First-principles data

According to HSE, O vacancy (V_O) in an MIM stack of monoclinic HfO₂(010) with TiN(001) electrodes, 7.5 more O atoms/nm² (interface #2, 9.7 Å from the electrode's outermost atomic layer, in the monoclinic phase of HfO₂, CN = 4 (Hf), 9.4×10¹³/cm²) (remark: one site in one model; not checked against measurements) has a formation energy at the electrode's Fermi level (against O2 molecules) of 6.38 eV, a scavenging energy to move this site's O into the electrode (negative if favourable) (on an inner site of the electrode's N, which is pushed towards the interface or into it) of 5.80 eV, a scavenging energy to move this site's O into the electrode (negative if favourable) (in a vacancy of N that the electrode already has) of 1.63 eV and an energy to move this site's O to the nearer interface (negative if favourable) of 4.11 eV.